Simulation summary

Calculations on the O atom (of those within 4 Å) whose 1s level changes most at interstitial H (charge -1) in a-InGaZnO4 at a low density of 5.53 g/cm³ with HSE06 on r2SCAN geometries (remark: such values missed their lab check; a learned potential made the glass; some sites include a lasting rearrangement of the glass; most sites probably have a lower form) yield a size of the quadrupole coupling C_Q of ¹⁷O (mean over the 4 sites where it's bonded to 2 In, 1 Ga and 1 Zn) of 2.95 MHz.
Calculations on a hydroxyl's O at interstitial H (charge -1; with two electrons trapped on metals) in a-In-Zn-O (cation ratio In:Zn = 5:1) with HSE06 on r2SCAN geometries (remark: such values missed their lab check; a learned potential made the glass; most sites may ionize in a larger cell; most sites include a lasting rearrangement of the glass; most sites are probably less stable than at charge +1) yield a size of the quadrupole coupling C_Q of ¹⁷O (mean over 8 sites) of 4.49 MHz, a size of the quadrupole coupling C_Q of ¹⁷O (lowest of 8 sites) of 1.98 MHz, a size of the quadrupole coupling C_Q of ¹⁷O (highest of 8 sites) of 6.68 MHz and a scatter (1σ) of the size of the quadrupole coupling C_Q of ¹⁷O (over 8 sites) of 1.46 MHz.
With r2SCAN, we obtain for the O atom (of those within 4 Å) whose 1s level changes most at an O vacancy (charge 0) in a-InGaZnO (In:Ga:Zn = 3:2:1) (remark: such values missed their lab check; a learned potential made the glass; some sites may ionize in a larger cell; some sites aren't minima in HSE06) a size of the quadrupole coupling C_Q of ¹⁷O (mean over 8 sites) of 4.11 MHz, a size of the quadrupole coupling C_Q of ¹⁷O (lowest of 8 sites) of 2.19 MHz, a size of the quadrupole coupling C_Q of ¹⁷O (highest of 8 sites) of 5.84 MHz and a scatter (1σ) of the size of the quadrupole coupling C_Q of ¹⁷O (over 8 sites) of 1.54 MHz.
With r2SCAN, we obtain for the O atom (of those within 4 Å) whose 1s level changes most at an O vacancy holding one H (charge +1) in a-InGaZnO (In:Ga:Zn = 5:1:6) (remark: such values missed their lab check; a learned potential made the glass; some sites include a lasting rearrangement of the glass) a size of the quadrupole coupling C_Q of ¹⁷O (mean over 12 sites) of 2.99 MHz, a size of the quadrupole coupling C_Q of ¹⁷O (lowest of 12 sites) of 1.57 MHz, a size of the quadrupole coupling C_Q of ¹⁷O (highest of 12 sites) of 5.30 MHz and a scatter (1σ) of the size of the quadrupole coupling C_Q of ¹⁷O (over 12 sites) of 1.17 MHz.
With LAK on r2SCAN geometries, we obtain for a hydroxyl's O at an O vacancy holding two H (charge +2) in amorphous In-Ga-Zn oxide (In:Ga:Zn = 1:1:4) (remark: such values missed their lab check; a learned potential made the glass) a size of the quadrupole coupling C_Q of ¹⁷O (mean over 4 sites) of 5.92 MHz, a size of the quadrupole coupling C_Q of ¹⁷O (lowest of 4 sites) of 5.73 MHz, a size of the quadrupole coupling C_Q of ¹⁷O (highest of 4 sites) of 6.14 MHz and a scatter (1σ) of the size of the quadrupole coupling C_Q of ¹⁷O (over 4 sites) of 0.18 MHz.
With LAK on r2SCAN geometries, we obtain for the O atom (of those within 4 Å) whose 1s level changes most at an O vacancy (charge 0) in a-In-Ga-O (cation ratio In:Ga = 3:1) (remark: such values missed their lab check; a learned potential made the glass; some sites may ionize in a larger cell; some sites aren't minima in HSE06; some sites include a lasting rearrangement of the glass) a size of the quadrupole coupling C_Q of ¹⁷O (mean over 14 sites) of 4.10 MHz, a size of the quadrupole coupling C_Q of ¹⁷O (lowest of 14 sites) of 1.41 MHz, a size of the quadrupole coupling C_Q of ¹⁷O (highest of 14 sites) of 6.42 MHz, a scatter (1σ) of the size of the quadrupole coupling C_Q of ¹⁷O (over 14 sites) of 1.46 MHz, a size of the quadrupole coupling C_Q of ¹⁷O (mean over the 5 sites where it's bonded to 2 In and 1 Ga) of 4.81 MHz and a size of the quadrupole coupling C_Q of ¹⁷O (mean over the 4 sites where it's bonded to 3 In) of 4.28 MHz.
Calculations on a hydroxyl's O at interstitial H (charge +1) in amorphous In-Ga-Zn oxide (In:Ga:Zn = 4:1:1) with r2SCAN (remark: such values missed their lab check; a learned potential made the glass; some sites aren't minima in HSE06; some sites include a lasting rearrangement of the glass) yield a size of the quadrupole coupling C_Q of ¹⁷O (mean over 16 sites) of 4.76 MHz, a size of the quadrupole coupling C_Q of ¹⁷O (lowest of 16 sites) of 2.88 MHz, a size of the quadrupole coupling C_Q of ¹⁷O (highest of 16 sites) of 6.16 MHz, a scatter (1σ) of the size of the quadrupole coupling C_Q of ¹⁷O (over 16 sites) of 0.90 MHz, a size of the quadrupole coupling C_Q of ¹⁷O (mean over the 3 sites where it's bonded to 2 In) of 4.88 MHz and a size of the quadrupole coupling C_Q of ¹⁷O (mean over the 5 sites where it's bonded to 2 In and 1 Zn) of 4.44 MHz.
With r2SCAN, we obtain for the O atom (of those within 4 Å) whose 1s level changes most at interstitial H (charge -1) in a-InGaZnO (In:Ga:Zn = 2:1:2) (remark: such values missed their lab check; a learned potential made the glass; some sites aren't minima in HSE06; some sites include a lasting rearrangement of the glass; most sites probably have a lower form) a size of the quadrupole coupling C_Q of ¹⁷O (mean over the 3 sites where it's bonded to 1 In and 3 Zn) of 2.96 MHz.